Computed values

Compound	Symmetry	System	Functional	Result
clausthalite (lead(II) selenide)	-	(110) surface plane, 13.1 Å slab	PBE	surface energy γ 0.3 J m⁻²
ordered Hf0.5Zr0.5O2	-	sheet	HSE06	theoretical energy gap 6.2 eV
Ga6SeS5	#8	sheet, 2L	PBE+D3(BJ)	mean NN distance 2.370 angstrom; thickness d from the bottommost to the topmost atom 12.58 angstrom; avg. interlayer spacing 7.772 angstrom
Al3BAs4	P3m1	-	PBEsol	a-axis lattice constant 3.840 angstrom; cell length c 12.86 angstrom; volumetric mass density 3.958 g/cm^3; mean NN distance 2.311 angstrom; average distance from B to its 4 nearest neighbors 2.255 angstrom